[r2SCAN meta-GGA] CdZn2F6 [Pnma], (301) surface: VBM depth below vacuum = 8.06 eV
[r2SCAN+rVV10] Cl3 Cu2 I2 Li3 Si4 Sr8(0001) surface [R-3m, No. 166]: VBM depth below vacuum = 1.89 eV
[r2SCAN+rVV10] Cl1 Er3 O3 Se1(0001) surface [R-3m, No. 166] (remark: 4f levels left out): VBM depth below vacuum = 6.42 eV
[r2SCAN meta-GGA] Li2ZrN2 [P-3m1], (0001) surface: VBM depth below vacuum = 2.42 eV
[r2SCAN+U] La2 O6 Ti1 V1(11-3) surface [P21/c, No. 14]: VBM depth below vacuum = 3.52 eV
[r2SCAN+rVV10] Mg4ON2 [R3m], (11-20) surface: VBM depth below vacuum = 4.24 eV
[r2SCAN+rVV10] Cr1 Ge4 Sc2 Se12 Zr1(100) surface [C2, No. 5]: VBM depth below vacuum = 5.45 eV
[r2SCAN meta-GGA] As7 Ca2 I1(110) surface [P213, No. 198]: VBM depth below vacuum = 4.91 eV
[r2SCAN meta-GGA] V2O5 [C2/m], (001) surface: VBM depth below vacuum = 8.96 eV
[r2SCAN+U] NiAl2GeO6 [P-3m1], (10-10) surface: VBM depth below vacuum = 5.05 eV
[r2SCAN meta-GGA] ilmenite-type MgSiO3(0001) surface: VBM depth below vacuum = 5.22 eV
[r2SCAN meta-GGA] CuPt-ordered GaAlAs2(11-20) surface: VBM depth below vacuum = 5.38 eV
[r2SCAN meta-GGA] chalcopyrite CuGaS2(110) surface: VBM depth below vacuum = 5.49 eV
[r2SCAN+rVV10] Cd5 Mg2 Sb2 Te4(106) surface [C2/c, No. 15]: VBM depth below vacuum = 5.07 eV
[r2SCAN meta-GGA] ramsdellite TiO2(100) surface: VBM depth below vacuum = 7.89 eV; vs experimental value: TiO2 (anatase, I41/amd): ionisation energy = 7.3 eV (valence band maximum relative to vacuum)
[r2SCAN meta-GGA] O12 Sc6 W1(0001) surface [R-3, No. 148]: VBM depth below vacuum = 7.06 eV
[r2SCAN meta-GGA] B1 Dy1 O3(010) surface [C2/c, No. 15] (remark: 4f levels left out): VBM depth below vacuum = 6.40 eV
[r2SCAN+rVV10] N2 O6 Ra1(0001) surface [R-3m, No. 166]: VBM depth below vacuum = 7.15 eV
[r2SCAN+D4] F2 Zr1(0001) surface [P63/mmc, No. 194]: VBM depth below vacuum = 4.47 eV
[r2SCAN+rVV10] Bi1 Cl1 O2 Zn1(100) surface [P21/m, No. 11]: VBM depth below vacuum = 7.21 eV
[r2SCAN+U] La1 Ni1 O6 Sr1 Ta1(010) surface [Pc, No. 7]: VBM depth below vacuum = 6.00 eV
[r2SCAN meta-GGA] Te4 Y2 Zn1(101) surface [Pnma, No. 62]: VBM depth below vacuum = 5.38 eV
[r2SCAN+rVV10] As1 Nb1 O4(100) surface [P21/c, No. 14]: VBM depth below vacuum = 7.35 eV
[r2SCAN+rVV10] Hg1 Te4 Zn3(102) surface [I-42m, No. 121]: VBM depth below vacuum = 5.33 eV